Q: What does PBEsol give for thenardite (Na2SO4) (Fddd) (+4.5% biaxial strain in the (001) plane) (remark: doubtful)?
A: The orientationally averaged effective hole mass (harmonic average) is 7.209 m_0.

Q: What does rVV10 give for trigonal Al3B5N6P2 (No. 156) (remark: doubtful: the gap is so narrow that the bands may be inverted)?
A: The orientationally averaged effective hole mass (harmonic average) is 0.116 m_0.

Q: What does PBE give for monoclinic SnSi3O8 (No. 5) (remark: doubtful)?
A: The orientationally averaged effective hole mass (harmonic average) is 4.746 m_0.

Q: What does r²SCAN give for triclinic Hf3ZrO8 (No. 1) (+3% [010]/[001] shear strain) (remark: doubtful)?
A: The orientationally averaged effective hole mass (harmonic average) is 2.599 m_0.

Task: estimate the PBE result for orthorhombic In2AlP2As (No. 44) ([010] axis strained uniaxially by -2%).
Answer: orientationally averaged effective hole mass (harmonic average) 0.196 m_0, strain energy per atom 3.009 meV/atom and uniaxial stress (+ tensile, − compressive) -1.906 GPa

Q: What does PBEsol+D3(BJ) give for Ga5AlP6 (C222) (+2.4% biaxial strain in the (001) plane)?
A: The orientationally averaged effective hole mass (harmonic average) is 0.225 m_0, the strain energy per atom is 9.286 meV/atom and the average in-plane normal stress (+ tensile, − compressive) is 3.046 GPa.

Q: What does LDA give for monoclinic ScInO3 (No. 9) (remark: doubtful)?
A: The orientationally averaged effective hole mass (harmonic average) is 2.421 m_0.

Task: estimate the PBEsol result for rhombohedral Cd2SnSiO6 (No. 146) (-3.6% biaxial (10-10) strain at constant perpendicular cell length) (remark: doubtful).
Answer: orientationally averaged effective hole mass (harmonic average) 2.259 m_0 and strain energy per atom 37.29 meV/atom

Task: estimate the WC result for monoclinic InGaAl2N4 (No. 6) ((001) biaxial strain, ε = -1%).
Answer: orientationally averaged effective hole mass (harmonic average) 0.550 m_0

Task: estimate the WC result for YSc2InN4 (Pmm2) (+2% biaxial strain in the (001) plane, other dimensions held).
Answer: orientationally averaged effective hole mass (harmonic average) 0.344 m_0

Task: estimate the WC result for tetragonal Li2MgNb2O7 (No. 139) (remark: doubtful).
Answer: orientationally averaged effective hole mass (harmonic average) 2.056 m_0

Q: What does PBEsol give for GeSiO4 (Cc) (remark: doubtful)?
A: The orientationally averaged effective hole mass (harmonic average) is 3.507 m_0.